Compound & System & Theory & Remark & ¹⁷O quadrupole coupling constant (C_Q) [MHz] \\
\hline
amorphous phase of InGaZnO4 (3 K/ps quench) & O atom (bonded to 2 Ga and 1 Zn; 2.83 Å from the defect) at an O vacancy holding one H (charge -1; as H on metal; the missing O was bonded to 1 Ga and 3 Zn; nearest metals Zn at 2.0 Å, Ga at 2.0 Å, In at 2.1 Å, Zn at 2.8 Å and Ga at 2.9 Å) & HSE06 on r2SCAN geometries & such values missed their lab check; a learned potential made the glass; metals trap two of the electrons, and in HSE06 such forms are almost never as stable as charge +1 & 5.01 \\